* monoclinic ZrO2, Y_Zr, charge +1, spin 1, about C1 symmetry, nucleus: O with 2 Zr at 2.17 to 2.20 Å and 1 Y at 2.37 Å, with the most spin: PBEsol on HSE06 geometries (remark: a lower, rearranged state exists) ¹⁷O A_iso -9.65 MHz, axial component of the ¹⁷O hyperfine tensor, (A∥ − A_iso)/2 -39.9 MHz, CQ(¹⁷O) -9.02 MHz, spin-up minus spin-down electron count in the atom's Voronoi cell 0.545 electrons
* aqueous-phase scission of the silicon–oxygen bond in Si(OH)3-OSi(OH)3 (a molecular model for SiO2) by HF, 4 further explicit waters, etchant at 1 mol/L, an alternative to the lowest path found, associative path: LC-ωPBE-D3(BJ)/SMD//B3LYP-D4 (remark: this method missed its lab check) effective activation Gibbs energy at 25 °C (maximum rise above the lowest preceding minimum, reactants included) 67.9 kJ mol⁻¹
* conversion of gaseous Nb((CH3)3CN)(N(CH3)2)3 and N2H4 into gaseous Nb((CH3)3CNH)(N(CH3)2)3(NH2NH) via addition: transition-state theory with Eckart tunneling on PBE0-D3(BJ)//ωB97X-D3(BJ) (remark: not checked against measurements; may be far slower at low pressure) log10(k∞/cm³ molecule⁻¹ s⁻¹) at 100 °C -23.5, log10(k∞/cm³ molecule⁻¹ s⁻¹) at 200 °C -21.8, log10(k∞/cm³ molecule⁻¹ s⁻¹) at 300 °C -20.5, log10(k∞/cm³ molecule⁻¹ s⁻¹) at 400 °C -19.6
* gas-phase reaction RuH2(PF3)4 → RuH2(PF3)3 + PF3: a collision-limit estimate on CCSD(T)//PBE0-D3(BJ) (remark: not checked against measurements) upper-limit estimate of log10(k∞ / s⁻¹) at T = 200 °C -1.7, upper-limit estimate of log10(k∞ / s⁻¹) at T = 300 °C 2.0, upper-limit estimate of log10(k∞ / s⁻¹) at T = 400 °C 4.6
* single interstitial La atom in a-La2Si2O7, charge +3, Fermi level at mid-gap, mean over cells' lowest sites: HSE06 on r2SCAN geometries (remark: not checked against measurements; a learned potential made the glass) incorporation energy relative to an isolated La atom -8.78 eV
* bare Si0.5Ge0.5(100), with buckled dimers (p(2×2)), one impact of a neutral 35 eV Ar atom, incident along the normal, aimed at a point 0.1 Å from the highest Si atom, on a line that passes 0.10 Å from Si 0.9 Å below the top and 1.97 Å from Ge 3.1 Å below the top, slab at 0 K, at the moment of the greatest force on the projectile: r2SCAN molecular dynamics (remark: the slab is thin for this impact; one trajectory, not a mean) projectile position along the inward surface normal, with the highest host atom as zero -0.32 Å
* adsorbed ruthenium cluster of 5 atoms on clean monoclinic WO3(001), unreacted with the surface: rev-vdW-DF2 (remark: the same calculation in r2SCAN+rVV10 missed its lab check; an atom lies within the surface; the flat form isn't level) energy change on going from the flat-lying to the heaped or upright form -1.06 eV
* adsorbed CHOH → adsorbed COH + adsorbed H on η2-CuAl(001) with Al/Cu termination, lattice axes labelled so that b < c < a: rev-vdW-DF2 (remark: not checked against measurements) reaction energy E_rxn, non-interacting separate adsorbates 0.96 eV
* Ge, (Ga_Ge + S_Ge) complex, at the measured lattice, charge 0, spin 1/2, about C3v symmetry, nucleus: Ga with 3 Ge at 2.43 Å and 1 S at 2.52 Å, part of the defect, 4.03 Å from the atom with the most spin: r2SCAN on HSE06 geometries (remark: the cell is far too small for this state; sensitive to the k-mesh; the isotropic part lacks core polarization; in a test radical the isotropic part was over 25% off the all-electron value) A_iso(⁶⁹Ga) 22.0 MHz, ⁶⁹Ga anisotropic hyperfine parameter b (A∥ = a + 2b) 2.00 MHz
* gaseous AlMe(nBu), name: butyl(methyl)aluminium: binary-encounter-Bethe (BEB) theory on G0W0 levels//ωB97X-D3(BJ) (remark: not checked against measurements) total electron ionization cross section at 50 eV 18.5 Å², total electron ionization cross section at 70 eV 19.1 Å², total electron ionization cross section at 100 eV 18.1 Å², total electron ionization cross section at 200 eV 13.9 Å², total electron ionization cross section at 500 eV 7.90 Å², total electron ionization cross section at 1000 eV 4.73 Å²
* hydrogen-terminated Si(001)-2×1 surface, neutral Ga atom on Si's site, 2.36 nm² cell: r2SCAN+rVV10 (remark: its k-points omit Γ, so the gap may be too wide) highest occupied level of the slab (with Ga in the top atomic layer, without that site's H, relative to vacuum) -4.96 eV, lowest unoccupied level of the slab (with Ga in the top atomic layer, without that site's H, relative to vacuum) -3.64 eV
* bare TiN(100) surface, O atom (in C3H7O; bonded to C, and to Ti of the surface) of the adsorbed product of the step Ti(OiPr)4 → Ti(OiPr)3* + OiPr*, coverage 0.86 per nm²: PBEsol ΔSCF on r2SCAN+rVV10 geometries (remark: not checked against measurements; not fully relaxed in its magnetic state; the product may have lower forms; the hole is probably overscreened in this small cell) core-level O 1s binding-energy shift (relative to O bonded to C and Ti in gaseous Ti(OiPr)4, after adding the adsorbate-free surface's work function) -2.19 eV
* bixbyite In2O3 in Ia-3, Ga on In's site next to Ga on In's site, in its lowest form at each charge: hybrid DFT (HSE06) (remark: the pair may not be bound; not checked against measurements) minimum principal component of the elastic dipole tensor for q = 0 (positive = expansive) -18.9 eV, intermediate principal elastic dipole component, charge 0 (sign convention: positive = expansive) -18.2 eV, largest principal value of the elastic dipole tensor in charge state 0 (positive for lattice expansion) -14.7 eV
* (Y, Mo) co-doped rutile TiO2 with 2 Y and 1 Mo on Ti sites in 16 formula units, lowest arrangement found, stress-free, space group P1: DD-PBE0 on r2SCAN+rVV10 geometries (remark: not checked against measurements; the rutile cell is partly reconstructed; the rutile cell can't hold a distortion that may lower it) calculated electronic band gap 2.96 eV
* gas-phase reaction WOF2I2 + HI → WOFI3 + HF: PBE0-D3(BJ)//ωB97X-D3(BJ) (remark: the same calculation in ωB97M-V missed its lab check on transition metals' reaction enthalpies) enthalpy of reaction at 298 K 27.1 kJ mol⁻¹
* Fe_Zn substitutional defect at the 180° DW on (21-30) in wz-ZnO, an IDB* with a kink every 2½ cells, whose step moves those kinks, charge +1, one defect per 89 Å² of wall: r2SCAN+rVV10 (remark: not checked against measurements) activation energy for motion of an equal area of pristine domain wall 0.491 eV
* gaseous SnF3, name: tin trifluoride: binary-encounter-Bethe (BEB) theory on G0W0 levels//ωB97X-D3(BJ) (remark: not checked against measurements) incident electron energy at maximum ionization cross section 102 eV
* NbN in Fm-3m, in biaxial tension in (110), equal strains in the plane, free along its normal: DFT (PBEsol) (remark: in r2SCAN the structure is unstable, or nearly so, even before it's strained) mean in-plane true stress σ∥ (biaxial ε = 12%) 36.5 GPa, mean in-plane true stress σ∥ (biaxial ε = 14%) 41.6 GPa, mean in-plane true stress σ∥ (biaxial ε = 16%) 46.6 GPa, mean in-plane true stress σ∥ (biaxial ε = 18%) 50.7 GPa, mean in-plane true stress σ∥ (biaxial ε = 20%) 54.1 GPa, mean in-plane true stress σ∥ (biaxial ε = 22%) 56.8 GPa
* a free-standing (001) film of 2 cation layers cut from polar orthorhombic (Pca21) HfO2, polar axis c, with 2 H2O taken up on each face per 26 Å² cell: PBEsol on r2SCAN+rVV10 geometries (remark: not checked against measurements) energy of the parent bulk crystal relative to the bulk monoclinic (P21/c) phase 60.0 meV per cation
* HfN in Fm-3m, Ta substituting for Hf at the cation-centred (111) coherent twin boundary: DFT (r2SCAN) (remark: not checked against measurements; the reference site may not be converged) E_seg at the site nearest the fault plane, negative for binding -0.090 eV, change in fault energy per 1% of sites, estimated for a dilute random solid solution -1.2 mJ/m²
* product complex of the gas-phase protolysis Nb(N(CH3)2)5 + CH3CH(CH3)OH → Nb(CH3CH(CH3)O)(N(CH3)2)4 + HN(CH3)2, singlet: ωB97X-D3(BJ) entropy difference ΔS vs. free reactants (298 K, 1 bar) -207.5 J/(mol K), Hirshfeld partial charge summed over the first reactant's atoms 0.11 e
* LaAlO3 in the amorphous state, reaction Al-O + H2 → Al-H + H-O of one molecule with one Al-O bond, at one 1.76 Å bond picked for a low transition state, with the attacked Al bonded to 4 O, and the leaving O to 1 Al and 3 La at angles of 84°, 123° and 131° to the bond: r2SCAN on r2SCAN+rVV10 geometries (remark: barely checked against measurements; a learned potential made the glass; other bonds change too; probably about 0.2 eV too low, to judge by coupled cluster on molecules; the search is unsure in glasses with a metal; the attacked bond doesn't fully break; a higher saddle may lie on the way) ETS (vs. free gas + empty glass) 1.13 eV
* surface reaction Rh(acac)(CO)2* -> Rh(CO)2* + acac* on the (211) surface of Rh precovered with 7.9 NH per nm², 1.78 nm² cell, acac: acetylacetonate: RPBE//rev-vdW-DF2 (remark: DFT didn't follow the whole path) ETS − EIS, with the adsorbed reactant as initial state 1.25 eV, transition-state energy referenced to the vapour-phase reactant 1.26 eV
* HfO2:Sc,Mo (12.5 and 6.25 cat%, respectively) in the monoclinic P21/c phase, stress-free, one quasi-random Hf26Sc4Mo2O64 cell: r2SCAN+rVV10 mean Born charge of scandium 3.99 e, mean Born charge of hafnium 5.20 e, mean Born charge of molybdenum 6.28 e, mean Born charge of oxygen -2.56 e